Within G0W0 from r2SCAN (with r2SCAN's spin-orbit coupling added), Ge₃TeSe₂ (P3m1, no. 156) is found to have a theoretical lowest direct energy gap at the G0W0 level including spin–orbit interaction of 0.78 eV and a smallest vertical gap minus band gap by single-shot GW including spin-orbit effects of 0.19 eV.
Within r2SCAN+rVV10, MgAl₂SiP₄ (P4̄2m, no. 111) is found to have a ΔHf of -0.56 eV/atom.
NaGa₄F₁₂ (Im3̄, no. 204) was studied in r2SCAN meta-GGA, where its mean atomic volume equals 12.8 A^3/atom.
Be5Al13C4N11 (P3m1) was studied in r2SCAN+rVV10, where its mean atomic volume equals 9.7 A^3/atom.
Rb₂Si₄O₉ (C2/m, no. 12) was studied in r2SCAN meta-GGA, where its magnetization M equals 0.00 μ_B/atom.
Within r2SCAN meta-GGA, Zn₂ScAlO₅ (101̄0) (P6₃/mmc, no. 194) is found to have a valence band maximum below the vacuum level of 6.03 eV.
Within r2SCAN meta-GGA, LiCaCuSiS₄ (Pc, no. 7) is found to have a density of 2.73 g/cm3, an energy relative to the most stable decomposition products of 36 meV/atom and an E_coh of 4.25 eV/atom.
Within r2SCAN meta-GGA, Ba16Ga8TaNb7O48 (I4mm) is found to have a magnetization M of 0.00 μ_B/atom.
Within r2SCAN meta-GGA, CrNi (P4/mmm) is found to have a ΔHf of 0.00 eV/atom.
Within r2SCAN meta-GGA, KDyF₄ (P4/mmm, no. 123) is found to have a lattice thermal conductivity along the a axis at 300 K from the Boltzmann transport equation with r2SCAN of 6.49 W/(m K), a phonon thermal conductivity along b at 300 K from r²SCAN Boltzmann transport calculations of 6.49 W/(m K), a c-axis lattice thermal conductivity at 300 K from the Boltzmann transport equation with r2SCAN of 2.92 W/(m K), a Λ at κ_cum/κL = 0.5 (r2SCAN phonon BTE, 300 K) of 15.5 nm, an average LTC at 300 K excluding isotope scattering, from r2SCAN Boltzmann transport calculations of 5.31 W/(m K) and a Γ_4ph/Γ_total of heat-carrying phonons at 300 K (r2SCAN, BTE) of 7.0 %.
Y₃C₂ (P3̄m1, no. 164) was studied in phonons alone in r2SCAN, at 300 K, where its electron mean free path λ at 300 K (r2SCAN, with any SOC correction) equals 9.7 nm and its intrinsic (phonon-limited) resistivity ρe-ph at T = 300 K (r²SCAN plus SOC correction, if any) equals 42.11 μΩ-cm.
Within r2SCAN+D4, HfSbTe (P4/nmm, no. 129) is found to have a density of 9.52 g/cm3, an energy relative to the most stable decomposition products of 208 meV/atom and a DOS at the Fermi level of 0.43 per eV per atom.
Sc2Os3Al (P63/mmc) was studied in DFT-LDA, where its magnetization M equals 0.00 μ_B/atom.
Within r2SCAN meta-GGA, Sr₄TlPb₃ (Im3̄m, no. 229) is found to have a compression modulus of 31 GPa.
Ni₃GeO₅ (P3̄1m, no. 162) was studied in r2SCAN+U, where its theoretical direct band gap equals 2.93 eV.
Within G0W0 from r2SCAN (with r2SCAN's spin-orbit coupling added), B2AsP (Pna21) is found to have a theoretical lowest direct energy gap at the G0W0 level including spin–orbit interaction of 1.99 eV and a smallest vertical gap minus band gap by single-shot GW including spin-orbit effects of 0.01 eV.